Calculated properties

Formula, System, Theory, Remark, Transition level above valence band of monoclinic HfO2 (0/-1) [eV], Transition level below conduction band of monoclinic HfO2 (0/-1) [eV], Transition level above valence band of amorphous SiO2 (0/-1) [eV], Transition level below conduction band of amorphous SiO2 (0/-1) [eV], Transition level above valence band of monoclinic HfO2 (-1/-2) [eV], Transition level below conduction band of monoclinic HfO2 (-1/-2) [eV]
"near-interface V_O, monoclinic HfO₂(001) on amorphous SiO₂", "1.7 Å into the monoclinic HfO2 from interface 2, at a site bonded to 3 Hf", HSE06, one site in one model; a metastable level; this method missed its lab check, 5.58, 0.11, 6.18, 1.29, 5.55, 0.14